Formula; Space group; System; Method; n at 265 nm (for ħω < direct E_g); Δn at 265 nm (for hν < direct E_g)
wolframite-type ScTaO4; P2/c; gap: HSE06, wavelength: 265, thickness: 500; r²SCAN with independent particles and HSE06's gap, at 265 nm; 2.38; 0.135